DFT results

pristine Pt(111), reaction [C4H9S]* + Hf(NMe2)4 → NMe2* + [C4H9S]Hf(NMe2)3 (Hf(NMe2)4 = tetrakis(dimethylamido)hafnium) at a full inhibitor layer of butanethiol (bound by BuSH → C4H9S* + ½ H2; 5.4 per nm²), 1.67 nm² surface unit cell
functional: r2SCAN+rVV10
remark: not checked against measurements; a surface atom is drawn up, over an unknown barrier; an inhibitor lifts off the surface, over an unknown barrier; from a constrained structure, not a true saddle
transition-state energy referenced to the reactants at infinite separation: 2.80 eV
E_a from the adsorbed state: 3.42 eV

a-InGaZnO (In:Ga:Zn = 4:1:1), O atom (bonded to 2 In and 1 Ga; 2.55 Å from the defect) at interstitial H (charge -1; as a hydroxyl; nearest metals Ga at 2.3 Å, In at 2.4 Å, In at 2.6 Å, Zn at 2.7 Å and In at 2.7 Å)
functional: HSE06 on r2SCAN geometries
remark: such values missed their lab check; a learned potential made the glass; metals trap two of the electrons, and in HSE06 such forms are almost never as stable as charge +1; the sign means little, as η is near 1
C_Q (e²qQ/h) of ¹⁷O: 3.65 MHz

(101) face of alpha-cristobalite SiO₂ carrying 4.9 hydroxyls per square nanometre as single silanols, surface O atom (bonded to Si, and to Ir of the adsorbate; accepting an H bond from O; 0.5 Å below the adsorbate-free surface's top heavy atom) beside the adsorbed product of the step O-H* + Ir(EtCp)(cod) → O-Ir(cod)* + EtCpH (cod = 1,5-cyclooctadiene), at a coverage of 0.61/nm²
functional: r2SCAN+rVV10
remark: the product may have lower forms
interatomic distance between bonded O and Si atoms: 1.59 Å
O–Ir bond length to the adsorbate: 2.06 Å
acceptor···H separation in the H bond accepted from O–H: 2.08 Å

a-InGaZnO (In:Ga:Zn = 4:2:3), Zn atom (bonded to 5 O; 2.38 Å from the defect) at interstitial H (charge +1; as a hydroxyl; nearest metals Zn at 2.4 Å, In at 2.5 Å, Zn at 2.5 Å, In at 2.6 Å and In at 2.6 Å)
functional: DFT (r2SCAN)
remark: not checked against measurements; a learned potential made the glass; without the cell's charged background, about 0.2 eV higher per unit of positive charge; with the core hole its sign may differ
initial-state Zn 1s core-level binding energy shift relative to the Zn average in the defect-free film: 0.14 eV
initial-state Zn 1s core-level shift (CLS) from the same atom's binding energy in the pristine structure: 0.25 eV

bare Mo(110) surface, surface Mo atom (bonded to 10 Mo, and to As of the adsorbate; level with the adsorbate-free surface's top heavy atom; one of 2 alike) beside reacted AsH3 (split into As (on Mo) and 3 × H (on Mo)), at a coverage of 0.89/nm²
functional: r2SCAN ΔSCF on r2SCAN+rVV10 geometries
remark: its lab check passed, but had no case like this; other products may be lower
binding energy of the Mo 3d5/2 photoemission line (zero at the Fermi level, calibrated using one measured line): 227.75 eV
Mo 3d5/2 BE shift from the substrate signal: -0.15 eV
initial-state Mo 3d5/2 chemical shift referenced to the substrate signal: -0.09 eV
Mo 3d5/2 core-level shift from the substrate line (final-state part only): -0.06 eV

native copper oxide modeled as Cu₂O(100) with 5.6 bridging OH nm⁻², reaction O-H* + TiCl4 → O-TiCl3* + HCl, supercell area 1.43 nm², p_gas = 10 Pa
functional: transition-state theory on optB88-vdW//r2SCAN+rVV10
remark: not checked against measurements; other bonds change too; with estimated vibrations
E_a for desorption of the gaseous product (Arrhenius, 250 °C): 0.49 eV
log10 k_des (k_des in s⁻¹) for the gaseous product at 250 °C: 10.8

reaction Mo((CH3)3CN)2(N(CH3)2)(NH2)* → Mo((CH3)3CN)2(NH2)* + N(CH3)2* on Mo/N-terminated β-Mo2N(001)
functional: harmonic transition-state theory on RPBE//rev-vdW-DF2
remark: the program warned about an electronic state
log10(k_f/s⁻¹) at 200 °C: 2.7
log10(k_f/s⁻¹) at 300 °C: 4.6
log10(k_f/s⁻¹) at 400 °C: 5.9
300 °C reverse rate constant per site at unit coverages, log10(k/s⁻¹): 6.8

monoclinic HfO₂, interstitial hydrogen atom, net spin moment: 1 μB for charge 0, 0 μB for charge -1
functional: DD-r2SCAN + one-dimensional multiphonon theory with HSE06 coupling
remark: one charge is never the lowest (negative U); depends on where the coupling is taken; such values missed their lab check badly, and real capture can be far faster
direct MPE electron capture cross section at room temperature (initial charge 0): 1.5e-18 cm²

H⁻ formation from gas-phase SiH₂(OSiH₃)⁻ by neutral loss of SiH(OSiH₃)
functional: ωB97M-V//ωB97X-D3(BJ)
remark: not checked against measurements
dissociation energy D_0: 3.10 eV

EtNH2 adsorbed on Ru(0001), with a quarter layer of O in hcp hollows (2×2), molecular adsorption, coverage 0.99 nm⁻²
functional: vdW-DF2
remark: not checked against measurements
adsorption energy (negative if bound): -1.34 eV

bare Cu(111), reaction RuCp2 → C10H9Ru* + H* (by C-H scission; RuCp2 = bis(cyclopentadienyl)ruthenium) at a full inhibitor layer of butylphosphonic acid (bound by BuPO3H2 → PC4H10O3* + ½ H2; 5.4 per nm²), 1.48 nm² cell, gas at 10 Pa
functional: transition-state theory on rev-vdW-DF2//r2SCAN+rVV10
remark: not checked against measurements; a surface atom is drawn up, over an unknown barrier; an inhibitor lifts off the surface, over an unknown barrier; from a constrained structure, not a true saddle; includes a rearrangement of the surface; the final products' energy is unknown; the inhibitors move aside, over an unknown barrier; with estimated vibrations
log10 of the net turnover frequency in s⁻¹ at 150 °C, neglecting competing reactions: -39.4
log10 of the net turnover frequency in s⁻¹ at 250 °C, neglecting competing reactions: -31.8
log10 of the net turnover frequency in s⁻¹ at 350 °C, neglecting competing reactions: -26.6

zinc-blende GaAs [No. 216], substitutional ruthenium on the gallium site
functional: DFT (r2SCAN)
remark: the spin is unsure
unpaired-electron count n_unp at a net charge of +1: 0.0
unpaired-electron count n_unp at a net charge of 0: 1
Ru local moment for q = 0 (PAW sphere): 0.57 μ_B

undoped tetragonal Hf₀.₅Zr₀.₅O₂ (P42/nmc) with charge-uncompensated vacancies on 4.69% of O sites, zero pressure, one Hf₁₆Zr₁₆O₆₁ SQS
functional: r2SCAN+rVV10
remark: this method missed its lab check
mean static relative permittivity at constant strain: 57.4
lowest principal static κ at fixed strain: 18.3
intermediate principal value of the clamped static dielectric tensor: 70.2
highest principal component of the static clamped-strain permittivity: 83.8

180° domain wall on the (213̄0) plane in wurtzite Al₀.₇₅₀Sc₀.₂₅₀N, IDB* wall with one kink per 2.5 unit cells, moving by kink propagation, one random alloy configuration with 216 sites
functional: r2SCAN+rVV10
remark: not checked against measurements
wall energy: 238 mJ/m²

single Mo adatom on monolayer MoS2 under 3% of biaxial tension
functional: transition-state theory on HSE06//r2SCAN+rVV10 with r2SCAN+rVV10's prefactor
remark: the same calculation in r2SCAN+rVV10 missed its lab check on barriers; assumes that the spin changes freely along the path
site-to-site jump frequency per path along the easiest direction at 25 °C: 3.9e-11 s⁻¹
site-to-site jump frequency per path along the easiest direction at 100 °C: 2.8e-06 s⁻¹
site-to-site jump frequency per path along the easiest direction at 250 °C: 0.96 s⁻¹
site-to-site jump frequency per path along the easiest direction at 400 °C: 1100 s⁻¹

a 3-atom Ti cluster on bare cubic TaN(100), distorted, lowest flat-lying form
functional: DFT (PBEsol)
remark: a soft, vacancy-free slab, unlike the real crystal
minimum Ti–Ti distance within the cluster: 2.69 Å
nearest-neighbor distance to a surface N atom: 1.91 Å
overall charge state of the cluster from Bader charge analysis: 1.78 e
cluster net spin magnetic moment from Hirshfeld analysis: 0.8 μ_B
E_adh, frozen free-cluster reference (positive = bound): 10.77 eV

gas-phase dissociation Ta(iPr)Cl4⁻ → Ta(iPr)Cl3 + Cl⁻
functional: ωB97M-V//ωB97X-D3(BJ)
remark: not checked against measurements
dissociation energy D_0: 2.47 eV

gas-phase ion-pair formation e⁻ + SnMe(NMe2) → Sn(NMe2)⁺ + CH3⁻ + e⁻
functional: ωB97M-V//ωB97X-D3(BJ)
remark: not checked against measurements
thermochemical threshold E_th(0 K): 8.73 eV

gaseous Mo(C2H4)(CO)2, name: dicarbonyl(ethylene)molybdenum
functional: ωB97M-V//ωB97X-D3(BJ)
anion relaxation energy (E_relaxed − E_neutral geometry): -0.05 eV

CoSi [No. 198], random distribution of interstitial hydrogen, defect-to-lattice-site ratio 12.0:100
functional: LDA on PBEsol geometries
g(E_F), electronic density of states per atom at the Fermi level: 0.42 states/(eV atom)

isolated slab with 2 metal-atom layers built from bulk ferroelectric Pca21 Hf₀.₅Zr₀.₅O₂ in the (111) orientation, c-axis polarization, alternating hafnium and zirconium planes, H₂O uptake of 4 per 45 Å² per side
functional: HSE06 on r2SCAN+rVV10 geometries
remark: not checked against measurements
bulk energy difference ΔE, parent phase minus monoclinic (P21/c) phase: 66.5 meV per cation

gas-phase reaction V(OEt)4 → V(OEt)3 + OEt
functional: a collision-limit estimate on r2SCAN-D4//PBE0-D3(BJ)
remark: not checked against measurements
log10 of an upper bound on the high-pressure rate constant in s⁻¹ at 200 °C: -18.5
log10 of an upper bound on the high-pressure rate constant in s⁻¹ at 300 °C: -11.6
log10 of an upper bound on the high-pressure rate constant in s⁻¹ at 400 °C: -6.7

reaction Ir(CH₂CHCH₂)* + O* → Ir(CH₂CCH₂)* + OH* on the Ir(211) surface
functional: harmonic transition-state theory on RPBE//rev-vdW-DF2
log10 of the forward rate coefficient in s⁻¹ per surface site at 200 °C, for unit coverages of the reactants: -7.2
log10 of the forward rate coefficient in s⁻¹ per surface site at 300 °C, for unit coverages of the reactants: -3.7
log10 of the forward rate coefficient in s⁻¹ per surface site at 400 °C, for unit coverages of the reactants: -1.2
300 °C reverse rate constant per site at unit coverages, log10(k/s⁻¹): -1.6

clean Si(111)-2×2 with adatoms, band of the symmetric Si-H stretch of SiH2 bonded to C and Si (one mode per cell) at the reacting site after the step SiH3CH3(g) → SiH2CH3* + H* (at an adatom and the nearest rest atom (bare Si and bare Si)), 1.5 nm² cell
functional: DFT (PBEsol)
remark: not checked against measurements; the product may have lower forms
integrated IR absorption intensity per cell, polarised along the surface normal: 5.7 km/mol

gaseous NbCl2, name: niobium dichloride
functional: PBE0-D3(BJ)//ωB97X-D3(BJ)
remark: not checked against measurements
vertical ionisation energy (VIE): 8.33 eV
IE_ad: 8.05 eV
vertical electron affinity EA_v: 1.04 eV

hydroxylated (0001) surface of α-Al₂O₃ with a bridging OH density of 15.3 nm⁻², Mo atom (in C10H24MoN3; bonded to 3 N, and to O of the surface) of the adsorbed product of the step O-H* + Mo(NtBu)2(NMe2)2 → O-Mo(NtBu)2(NMe2)* + HNMe2, at a coverage of 0.73/nm²
functional: r2SCAN+rVV10
remark: the product may have lower forms
minimum Mo–N bond length: 1.75 Å
longest Mo–N bond length: 1.99 Å
Mo–O(surf) bond length: 1.90 Å
vertical offset Δz from the highest non-H atom of the pre-adsorption surface: 2.0 Å

otherwise H-terminated Ge(001)-(2×1), reaction SiH3* + H* → SiH2* + H2(g) (elimination from an adsorbed fragment; the group's H leaves with the other site's H) at neighbouring atoms of two dimers in one row (Ge-SiH3 and Ge-H), surface cell area 2.56 nm²
functional: r2SCAN+rVV10
remark: not checked against measurements; may be too high, as the path was followed without spin; the path's product lies well above the lowest
reverse barrier height with respect to the products in their adsorbed state: 0.42 eV

glassy InGaZnO₄, O atom (bonded to 2 In and 2 Ga; 2.75 Å from the defect) at an O vacancy holding two H (charge +2; as one H on metal and a hydroxyl; the missing O was bonded to 3 In and 1 Zn; nearest metals In at 2.0 Å, In at 2.3 Å, In at 2.4 Å, Zn at 2.4 Å and Zn at 3.0 Å)
functional: LAK on r2SCAN geometries
remark: such values missed their lab check; a learned potential made the glass
C_Q (e²qQ/h) of ¹⁷O: 1.78 MHz

isolated Cd atom on suspended single-layer h-BN containing a hexavacancy (one hexagonal ring removed)
functional: r2SCAN+rVV10
remark: this method missed its lab check
maximum binding energy over all sites, relative to the free atom (positive = bound): 2.39 eV
E_f at the lowest-energy site (μ_Cd = bulk Cd): -1.07 eV
energy change from an adatom on the pristine sheet to the most stable site: -2.22 eV

the gas-phase dissociative electron attachment e⁻ + GeMeCl3 → GeMeCl2 + Cl⁻
functional: ωB97M-V//ωB97X-D3(BJ)
remark: not checked against measurements
thermochemical threshold E_th(0 K): 0.43 eV

an isolated pair of neutral Cr and Mo atoms, lowest electronic state found, head-on collision, by centre-of-mass energy
functional: scalar-relativistic r2SCAN
remark: not checked against measurements
distance of closest approach r_0 at E = 1000 eV: 0.589 Å
distance of closest approach r_0 at E = 3000 eV: 0.4077 Å

GeH4 adsorbed on fluorinated β-Ga2O3(010), with 2.9 terminal F and 8.7 bridging F per nm², coverage 0.73 per nm², intact
functional: ωB97M-V//r2SCAN+rVV10
remark: not checked against measurements; the surface is metastable, as it has a lower form
adsorption energy (negative if bound): -0.60 eV